crystal & space group & case & theory & remark & result \\
\hline
La2Rh3Zn intermetallic & #194 & - & DFT-r2SCAN & - & computed bandgap 0.0 eV \\
ordered In0.75Ga0.25Te0.125Se0.875 & - & neutral Ga-on-Se antisite (site 4 of 7) in a sheet, cell size N_atoms = 32 & AM05 & doubtful & electron work function 4.7 eV \\
In2AlPAs2 & #156 & neutral In-on-As antisite (site 2 of 4), cell size N_atoms = 48 & DFT-PBEsol & doubtful & total spin moment per cell 0.208 μB; maximum site-projected spin moment 0.025 μB \\
Mg3LaAl8 intermetallic & #143 & neutral vacancy on the Al sublattice (site 1 of 4), 36-atom supercell, referenced to the pure elements & PET-OMAD-S (machine-learned potential) & - & formation energy E_f 0.7 eV \\
MnAu5Al intermetallic & #123 & substitutional Re impurity at the Mn site, 1/4 substitution & BEEF-vdW & - & N(E) within ~0.4 eV of EF 0.436 states/eV per atom; spin polarization near EF -1.12 %; maximum site-projected spin moment 4.196 μB \\
calcium nickel silicide (CaNi4Si2) & #136 & - & SCAN+rVV10 & doubtful: it includes the strain energy of another functional's geometry & formation energy from the elements -0.5 eV atom⁻¹ \\
CrIr3 intermetallic & #59 & - & DFT-PBEsol & - & cell volume per atom 13 Å^3/atom \\
tolbachite (CuCl2) & - & nanosheet, 1-layer-thick film & rev-vdW-DF2 & - & maximum site-projected spin moment 0.470 μB \\